Computed values

[r2SCAN+rVV10//rev-vdW-DF2] dissociation step O2(a) → 2 O(a) over Rh(111) with an adlayer of 3.0 PF3 per nm², cell cross-section 1.01 nm^2 (remark: not checked against measurements; the slab's lower magnetic state isn't used): reaction energy at infinite separation of the adsorbed species = -2.79 eV
[TASK on r2SCAN geometries] SnO2 (P42/mnm) doped on the O site at an atomic ratio I/(I+O) of 2.08% (1.1×10²¹ cm⁻³), periodic array of neutral dopants, undoped r2SCAN lattice, site symmetry m, no SOC (remark: not checked against measurements; another form is close in energy, and other methods may prefer it): M_rms·V_cell for dopant scattering of electrons (q = 0.65 Å⁻¹, states 1.50 eV from Ec) = 120 eV Å³
[G0W0@ωB97X-D3(BJ)//ωB97X-D3(BJ)] gaseous ZnCpCl, name: chloro(cyclopentadienyl)zinc: binding energy of occupied level 1, counted from the highest, with levels of like energy grouped = 9.2 eV
[RPBE on rescaled r2SCAN geometries] Ti5Si3 (space group P63/mcm), F trapped at a vacancy of Si (remark: not checked against measurements): log10 of the vacancy concentration per host atom required to trap 50% of the F at 100 °C = -4.6, log10 of the vacancy concentration per host atom required to trap 50% of the F at 400 °C = -3.0, log10 of the vacancy concentration per host atom required to trap 50% of the F at 800 °C = -2.3
[r²SCAN] BaF2 (space group Fm-3m), fluorite-type structure, in tension along [100], other stresses relaxed (remark: on a k-mesh that may miss the band edges; past the first instability in r2SCAN): calculated band gap at 47.5% tensile strain = 3.08 eV, calculated band gap at 50% tensile strain = 2.88 eV, calculated band gap at 52.5% tensile strain = 2.69 eV, calculated band gap at 55% tensile strain = 2.52 eV, calculated band gap at 57.5% tensile strain = 2.36 eV
[G0W0@ωB97X-D3(BJ)//ωB97X-D3(BJ)] gaseous SnCl2(NMe3), name: dichloro(trimethylamine)tin (remark: not checked against measurements): binding energy of occupied level 14, counted from the highest, with levels of like energy grouped = 20.9 eV, binding energy of occupied level 15, counted from the highest, with levels of like energy grouped = 23.5 eV, binding energy of occupied level 16, counted from the highest, with levels of like energy grouped = 23.8 eV, binding energy of occupied level 17, counted from the highest, with levels of like energy grouped = 23.9 eV, binding energy of occupied level 18, counted from the highest, with levels of like energy grouped = 30.0 eV
[HISS] an In vacancy near the interface of Al2O3 on In-terminated InP(001), 0.2 Å into the InP from interface 1, the upper cation-terminated (001) face of InP against Al2O3, at a site bonded to 3 O + 2 P, Fermi level at the VBM of InP, against tetragonal In (remark: one site in one model; includes a wider rearrangement of the stack; a hybrid's energy for a metal is a doubtful reference; not checked against measurements): defect formation energy E_f for q = +3 = -0.47 eV, defect formation energy E_f for q = 0 = 5.10 eV
[r²SCAN] amorphous In-Ga-Zn-O (In:Ga:Zn = 2:1:1), O atom (bonded to 2 In and 2 Zn; 3.47 Å from the defect) at an O vacancy holding two H (charge 0; as two H on metals; the missing O was bonded to 3 In; nearest metals In at 1.9 Å, In at 2.1 Å, In at 2.3 Å, In at 3.1 Å and Ga at 3.4 Å) (remark: not checked against measurements; a learned potential made the glass; with the core hole its sign may differ): O 1s binding energy shift in the initial-state approximation, relative to the O mean in the pristine film = 0.39 eV, initial-state chemical shift of the O 1s XPS binding energy from the same atom's defect-free value = -0.16 eV
[r2SCAN ΔSCF] amorphous In-Ga-Zn-O (In:Ga:Zn = 2:1:3), hydroxyl's O at interstitial H (charge -1; with two electrons trapped on metals) (remark: a learned potential made the glass; most sites may ionize in a larger cell; some sites aren't minima in HSE06; most sites include a lasting rearrangement of the glass; most sites are probably less stable than at charge +1): O 1s XPS BE shift variability between sites (1 SD, n = 29) = 0.44 eV
[ωB97M-V//ωB97X-D3(BJ)] the gas-phase addition Mo((CH3)3CN)2Cl2 + HI → Mo((CH3)3CNH)((CH3)3CN)Cl2I: Eckart tunnelling correction κ for the highest-energy TS at 100 °C = 1.4, Eckart tunnelling correction κ for the highest-energy TS at 200 °C = 1.2, Eckart tunnelling correction κ for the highest-energy TS at 300 °C = 1.2, Eckart tunnelling correction κ for the highest-energy TS at 400 °C = 1.1
[TASK on r2SCAN geometries] In2O3 (Ia-3) with Br on 1.04% of the O sites (4.8×10²⁰ cm⁻³), periodic array of neutral dopants, at the undoped r2SCAN lattice, no spin-orbit coupling (remark: not checked against measurements): EF − EC (undoped host with the same number of electrons in jellium) = 0.761 eV
[r2SCAN+rVV10] Hf0.5Zr0.5O2, tetragonal, S.G. P42/nmc, cation sites 9.38% Al and 9.38% V, σ = 0, single SQS configuration, Hf13Zr13Al3V3O64 (remark: this method missed its lab check; the tetragonal cell is distorted, and is tetragonal only on average): relative energy with respect to the ferroelectric Pca2_1 phase = -48.5 meV per formula unit
[HSE06] cubic BAs, V_B–C_As, lowest-energy configuration for each charge state (remark: the spin is unsure; not checked against measurements): thermodynamic transition level ε(-1/-2) relative to the valence band maximum at a hydrostatic volumetric strain of -1.5% = 1.106 eV, thermodynamic transition level ε(-1/-2) relative to the valence band maximum at a hydrostatic volumetric strain of +1.5% = 1.118 eV, Ev-referenced -1/-2 charge-state transition energy at -2% biaxial strain in the (001) plane, most favourable orientation = 0.875 eV, Ev-referenced -1/-2 charge-state transition energy at +2% biaxial strain in the (001) plane, most favourable orientation = 0.856 eV, ε(-1/-2) − E_VBM for the lowest-energy orientation under [110] uniaxial stress at -1% strain = 0.989 eV, ε(-1/-2) − E_VBM for the lowest-energy orientation under [110] uniaxial stress at +1% strain = 1.067 eV
[rev-vdW-DF2] surface reaction SiF3N(CH3)2* → N(CH3)2* + SiF3* on the Si termination of HfSi(210) indexed with b < c < a (remark: not checked against measurements): reaction energy at infinite separation of the adsorbed species = -0.29 eV
[r2SCAN on HSE06 geometries] monoclinic HfO2 (space group P2_1/c), Sn_Hf–Si_Hf, charge -1, spin 1/2, about C1 symmetry, nucleus: Hf with 7 O at 2.05 to 2.26 Å, 4.02 Å from the atom with the most spin (remark: this charge is never the stable one; the isotropic part lacks core polarization): isotropic hyperfine coupling constant of ¹⁷⁷Hf = 10.1 MHz, dipolar ¹⁷⁷Hf hyperfine coupling constant T (A∥ = a_iso + 2T) = 1.18 MHz
[HSE06] zinc-blende CdTe (space group F-43m), As on Te's site next to Cl on Te's site, in its lowest form at each charge (remark: not checked against measurements): formation energy relative to the unstrained crystal at -1.5% hydrostatic volume strain, defect charge 0 = -52 meV, formation energy relative to the unstrained crystal at +1.5% hydrostatic volume strain, defect charge 0 = 43 meV, ΔEf at -2% biaxial strain in the (001) plane, lowest-energy defect orientation, q = 0 = -56 meV, ΔEf at +2% biaxial strain in the (001) plane, lowest-energy defect orientation, q = 0 = 30 meV, change in defect formation energy at -1% strain under uniaxial stress along [110] for charge state 0, most favorable orientation = -21 meV, change in defect formation energy at +1% strain under uniaxial stress along [110] for charge state 0, most favorable orientation = -2 meV